DFT results

crystal	symmetry	system	method	remark	result
AlTi	#8	-	BEEF-vdW	-	volume per atom 16.3 Å³/atom
SnCaAs₂	#122	-	DFT (PBEsol)	doubtful: the cell is unstable against strain in DFT	elastic constant C11 97.82 GPa; elastic constant C12 42.55 GPa; elastic constant C13 30.39 GPa; elastic constant C33 23.45 GPa; elastic constant C44 10.94 GPa
Zn₃Zr₄Nb	#123	-	DFT (PBEsol)	-	bulk resistivity at room temperature 53.2 micro-ohm cm
HfO₂	#31	under +3.38% shear between [100] and [010]	DFT (LDA)	-	E_strained − E_unstrained 3.963 meV/atom; τ 3.479 GPa
In2MnHgF6	Fm-3m	-	PBEsol+U	-	largest atomic spin magnetic moment 4.594 μ_B
Al₂GaPSb₂	#44	-	DFT (PBEsol)	-	unit-cell edge length a 4.182 Å; length of lattice vector b 12.54 Å; lattice constant c 5.905 Å; ρ_calc 4.271 g/cm^3; average nearest-neighbor distance ⟨d_NN⟩ 2.469 Å
ScLaS₂	#166	cell parameters taken from LaYS₂	WC+SOC	-	electronic density of states near the Fermi level (within about 0.2 eV) 0.625 states/eV per atom; mean Fermi speed 5.005 10⁵ m/s
NbSi₂	#63	+2.4% biaxial (001) strain at constant perpendicular cell length	DFT (r2SCAN)	-	electronic density of states near the Fermi level (within about 0.2 eV) 0.398 states/eV per atom; E_strained − E_unstrained 18.08 meV/atom; mean in-plane stress σ_∥ (positive = tensile) 7.598 GPa